formula & symmetry & case & method & remark & result \\
\hline
β-gallium oxide & C2/m & N-for-O substitution, charge 0, spin 1/2, on the O site with 3 Ga at a mean 1.87 Å, about Cs symmetry, nucleus: Ga with 4 O at 1.83 to 1.86 Å, 3.39 Å from the atom with the most spin, mean of 2 alike & PBEsol on HSE06 geometries & the sign means little, as η is near 1 & CQ(⁶⁹Ga) 14.2 MHz \\
an isolated pair of neutral Xe and Hg atoms & - & lowest electronic state found, the interaction energy over the bare nuclei's repulsion & scalar-relativistic r2SCAN & not checked against measurements & interatomic screening function at 1.5 Å separation 0.00116; interatomic screening function at 1.6 Å separation 0.000859; interatomic screening function at 1.8 Å separation 0.000480; interatomic screening function at 2 Å separation 0.000275; interatomic screening function at 2.2 Å separation 0.000162; interatomic screening function at 2.4 Å separation 9.64e-05 \\
gaseous VMe4 & - & - & ωB97M-V//PBE0-D3(BJ) & - & ground-state spin multiplicity (2S+1) 2 \\
perovskite SrTiO3/BaTiO3 (110) superlattice & - & repeat unit of 1 + 1 cation layers, cell fully relaxed in Pm symmetry & PBEsol & not checked against measurements & minimum Γ-point optical phonon wavenumber (40-atom cell, without LO/TO splitting) 84 cm⁻¹; frequency of the highest zone-center optical mode (40 atoms per cell, no LO/TO splitting) 796 cm⁻¹ \\